Q: What does DD-PBE0 on HSE06 geometries give for a complex of a Ta substitutional on Hf and a Ca substitutional on Hf in monoclinic hafnium oxide (P2_1/c, No. 14) (charge 0, spin 1/2, about C1 symmetry, nucleus: Hf with 7 O at 2.03 to 2.23 Å, 3.2 Å from the atom with the most spin) (remark: this charge is never the stable one)?
A: The Voronoi spin population of the atom is -0.003 electrons.

Q: What does DFT (r2SCAN) give for interstitial H in Ti5Si3 (P63/mcm) (most stable site, H next to 6 Ti)?
A: The shortest hydrogen-titanium distance is 2.27 Å and the separation of the hydrogen atom from the closest ideal H-neighboring titanium lattice site is 2.26 Å.

Q: What does HSE06 on r²SCAN geometries give for an O atom (bonded to 3 Ga at 1.84 to 1.90 Å) (the higher in coupling of 2 such) in amorphous Ga2O3 (defect-free, quenched sample 6) (remark: such values missed their lab check; a learned potential made the glass)?
A: The ¹⁷O C_Q is 5.43 MHz.

Q: What does r²SCAN+rVV10 give for the band of the antisymmetric Zn-O stretch of O bonded to Mo and three Zn (the lower in wavenumber of 2 such; one mode per cell) at the reacting site after the step MoO2Cl2 → MoO2Cl* + Cl* on bare wurtzite ZnO(10-10) (1.3 nm² cell) (remark: the product may have lower forms)?
A: The ⟨d⟩ of the stretching bonds is 2.081 Å and the k_∥ (Cartesian, interatomic, along the bond) is 1.7 eV/Å².

Task: estimate the rev-vdW-DF2 result for Si2H6 adsorbed on the mixed nickel/silicon-terminated (111) face of NiSi already covered with 8.6 CO species per square nanometer (1.16 nm² cell) (remark: the surface itself rearranges).
Answer: q_ads (Bader) 0.04 e, ΔΦ_ads -0.12 eV and upper end of the adsorbate's harmonic vibrational spectrum 2183 1/cm

Q: What does LC-ωPBE-D3(BJ)/SMD//B3LYP-D4 give for the aqueous cleavage of the Si-O bond of Si(OH)3-OPO(OH)2 (a cluster model of phosphosilicate glass) by two HF (3 further explicit waters, etchant at 1 mol/L, its parts already together, associative path) (remark: this method missed its lab check)?
A: The reactant-complex free energy at 25 °C, referenced to the free reactants is -3.0 kJ/mol, the ΔG_TS1 referenced to the separate reactants (Si–F bond making and H transfer, T = 25 °C) is 27.7 kJ/mol, the Gibbs free energy of the intermediate (adduct) relative to the separated reactants at 25 °C is -14.4 kJ/mol, the ΔG(isolated reactants → transition state 2) for cleavage of the Si–O bond at 25 °C is 10.8 kJ/mol and the G_rel of the product complex (25 °C, reference: infinitely separated reactants) is -28.0 kJ/mol.

Q: What does hybrid DFT (HSE06) give for a complex of an Y substitutional on Al and a N substitutional on O in α-alumina (R-3c, No. 167) (in its lowest form at each charge) (remark: its two charges lie on unlike sites or axes; not checked against measurements)?
A: The ε(+/0) − E_v is 1.80 eV, the pressure coefficient of ε(+1/0) − E_V is -1 meV/GPa and the pressure coefficient of E_C − ε(+1/0) is 52 meV/GPa.

Task: estimate the r²SCAN on r²SCAN+rVV10 geometries result for an isolated slab with 6 metal-atom layers built from bulk P21/c ZrO2 in the (-111) orientation (with 2 H2O taken up on each face, doped with 2 La for Zr and 1 O vacancy per 44 Å² cell, dopants in the second cation layer) (remark: not checked against measurements).
Answer: energy of solution of lanthanum from hexagonal La2O3, forming monoclinic ZrO2 0.715 eV per La

Q: What does G0W0@ωB97X-D3(BJ)//ωB97X-D3(BJ) give for gaseous Co(SiH3)(CO)4 (name: tetracarbonyl(silyl)cobalt) (remark: not checked against measurements)?
A: The vertical ionization energy from occupied level 7 (counted from the HOMO, degenerate levels as one) is 16.0 eV, the vertical ionization energy from occupied level 8 (counted from the HOMO, degenerate levels as one) is 16.2 eV, the vertical ionization energy from occupied level 9 (counted from the HOMO, degenerate levels as one) is 16.6 eV, the vertical ionization energy from occupied level 10 (counted from the HOMO, degenerate levels as one) is 17.0 eV, the vertical ionization energy from occupied level 11 (counted from the HOMO, degenerate levels as one) is 18.1 eV and the vertical ionization energy from occupied level 12 (counted from the HOMO, degenerate levels as one) is 19.2 eV.

Q: What does rev-vdW-DF2 give for an ordered monolayer of the phosphonic acid C12H24F3O3P (R-PO(OH)2 → RPO3H* + ½ H2, R = 12,12,12-trifluorododecyl) on unmodified RuAl (110) surface (3.99 molecules per nm², 1 per cell) (remark: r2SCAN+rVV10's magnetism here may be an artefact)?
A: The number of gauche defects in the chains is 0 per cell, the average number of bonds between adsorbate and surface, N_b is 2 per molecule and the bond length ⟨r(O_mol–Ru_surf)⟩ is 2.16 Å.

Q: What does HSE06 on r²SCAN geometries give for an O atom (bonded to 1 In, 2 Ga and 1 Zn; 2.91 Å from the defect) at an O vacancy (charge +2; the missing O was bonded to 3 Ga and 1 Zn; nearest metals Ga at 2.1 Å, Ga at 2.3 Å, Ga at 2.3 Å, Zn at 2.4 Å and Ga at 3.0 Å) in amorphous 1:3:2 indium-gallium-zinc oxide (remark: such values missed their lab check; a learned potential made the glass)?
A: The ¹⁷O C_Q is -2.22 MHz.

Q: What does harmonic transition-state theory on r²SCAN+rVV10//rev-vdW-DF2 give for the surface reaction cyclo[C(CH2)CHCHCHCH]* -> cyclo[C(CH2)CCHCHCH]* + H* on Si-terminated ZrSi2(021) (cell setting with c < a < b) (remark: the same calculation in rev-vdW-DF2 missed its lab check on barriers)?
A: The base-10 logarithm of the forward reaction rate constant in s⁻¹ at 200 °C is 5.0, the base-10 logarithm of the forward reaction rate constant in s⁻¹ at 300 °C is 6.4, the base-10 logarithm of the forward reaction rate constant in s⁻¹ at 400 °C is 7.4, the lg(k_rev/s⁻¹) at 300 °C, site-normalised, unit coverages is 2.5 and the common logarithm of the reaction probability per molecule striking the surface from the gas at 300 °C is 0.0.

Q: What does DD-RSH-CAM give for a Mn interstitial in baddeleyite (zirconia) (remark: a lower state may be missing; less sure for a partly filled d or f shell; a charge may not be stable; this method missed its lab check)?
A: The E_c − ε(-/3-) is 0.15 eV.

Task: estimate the DD-RSH-CAM result for a Ca substitutional on Zr in zirconium silicate (I4_1/amd, No. 141) (remark: a charge may not be stable).
Answer: ε(0/-) − E_v 1.96 eV, E_c − ε(0/-) 6.03 eV, ε(-/2-) − E_v 1.97 eV and E_c − ε(-/2-) 6.02 eV

Task: estimate the ωB97M-V//r²SCAN+rVV10 result for the ligand transfer F* + Hhfac → hfac* + HF, which hands hfac to a top Sn atom (originally bonded to 6 F) on SnF4 (001) (1.65 nm² cell) (remark: not checked against measurements).
Answer: adsorption energy of the unreacted molecule (negative = exothermic) -0.64 eV, ΔE (separated reactants → separated products) -0.04 eV, reaction energy with products still adsorbed, relative to the separated reactants -0.11 eV and energy to desorb the gaseous product 0.07 eV

Q: What does B3LYP-D4/C-PCM with no outer waters give for [Mn(C2H7NO)(OH)(H2O)3]⁺(aq) (octahedral, sextet, ligand bound by 1 alcohol OH and 1 amine N, protonated at coordinated alcohol O; ligand, in any protonation state: ethanolamine)?
A: The O–H distance for the bond involving the most positive hydrogen atom is 0.971 Å, the zero-point energy is 480.9 kJ/mol and the ligancy of Mn is 6.